Calculated properties

B at a Σ = 7 (0001) twist boundary in hcp Ru, areal solute density 1/1.33 nm⁻²; r2SCAN meta-GGA (remark: this method missed its lab check); segregation energy from an interstitial site in bulk Ru (negative if bound) (most stable site) -1.34 eV
O at the coincidence interface of Ru(0001) with N-terminated TiN(111), one solute atom per 1.01 nm², matched at 16:13 surface cells, rotated by 13.9°, TiN strained by 0.3% and 0.3%; RPBE (remark: not checked against measurements; an idealized interface, with no sites tried inside the TiN); segregation energy from an interstitial site in bulk Ru (negative if bound) (most stable site) -2.03 eV